First-principles data

formula  system  method  remark  result
Cl/Ge(001)-(2×1)  reaction SiH4(g) + Cl* → H* + SiH3Cl(g) (exchange with a surface group; the two bonds swap partners) at a surface Sn atom next to Ge, A = 2.56 nm² per surface cell  transition-state theory on ωB97M-V//r²SCAN+rVV10 with a CCSD(T) cluster correction  not checked against measurements  log10 of the gas-surface reaction rate in s⁻¹ per free site at a reactant gas pressure of 1 Torr and 300 °C -8.9; log10 of the gas-surface reaction rate in s⁻¹ per free site at a reactant gas pressure of 1 Torr and 400 °C -7.2; log10 of the gas-surface reaction rate in s⁻¹ per free site at a reactant gas pressure of 1 Torr and 500 °C -5.9; log10 of the rate coefficient in s⁻¹ for crossing the barrier out of the adsorbed state at 300 °C -1.0
amorphous phase of Al$_{2}$O$_{3}$  one He atom  transition-state theory on PBE0-D3(BJ) on r²SCAN+rVV10 geometries  not checked against measurements; a learned potential made the glass; uncertain by an order of magnitude or more; a real film may be far more permeable  log10 permeability in mol/(m s Pa) at 25 °C (dilute-gas limit, median of 5 cells) -40.0; log10 permeability in mol/(m s Pa) at 200 °C (dilute-gas limit, median of 5 cells) -30.2; log10 permeability in mol/(m s Pa) at 400 °C (dilute-gas limit, median of 5 cells) -25.3
reaction SnH$_{3}$(CF$_{3}$)⁺(g) → SnH$_{2}$(CF$_{3}$)⁺(g) + H(g)  -  ωB97M-V//ωB97X-D3(BJ)  not checked against measurements  ΔE$_{diss}$(0 K) 1.31 eV
reaction 3/4 Mo3Si(s) + MoI4(g) → 1/4 Mo5Si3(s) + 2 MoI2(s)  -  rev-vdW-DF2  this method missed its lab check, putting depositions too far uphill  ΔE$_{rxn}$ (electronic) -2.58 eV; ΔG$_{rxn}$ (200 °C, each gas at 1 bar) -1.39 eV; ΔG$_{rxn}$ (300 °C, each gas at 1 bar) -1.16 eV; ΔG$_{rxn}$ (400 °C, each gas at 1 bar) -0.93 eV